FeNi2B (Pnma); DFT (r2SCAN); B0: 225 GPa
HfMnSb2 (P-3m1); DFT (PBEsol); B0: 75 GPa
B1 NY; DFT (r2SCAN); B0: 170 GPa
rhombohedral Co4GaSn3 (No. 146); DFT (r2SCAN); B0: 141 GPa
tetragonal SSeZn2 (No. 115); DFT (r2SCAN); B0: 71 GPa
orthorhombic Ni2RuSc6 (No. 71); DFT (r2SCAN); B0: 89 GPa
LiCoMnO4 (Imma); DFT (r2SCAN); B0: 161 GPa
tetragonal Ru5Si4Ta (No. 123); DFT (r2SCAN); B0: 276 GPa
tetragonal BCuHg2S4 (No. 82); DFT (r2SCAN); B0: 81 GPa
orthorhombic Fe5Ga3Ge2 (No. 63); DFT (r2SCAN); B0: 123 GPa
hexagonal AlPtTi (No. 194); DFT (r2SCAN); B0: 170 GPa
corundum-type In2O3 (R-3c); r²SCAN+rVV10; B0: 181 GPa [experiment: bulk modulus 215.1 GPa (hexagonal)]
B2 GaRu (No. 221); DFT (r2SCAN); B0: 227 GPa
orthorhombic MgNi2O3 (No. 71); DFT (r2SCAN); B0: 199 GPa
monoclinic F7GdHf (No. 4); r²SCAN+rVV10; B0: 31 GPa
orthorhombic CdHg2SeTe2 (No. 36); DFT (r2SCAN); B0: 43 GPa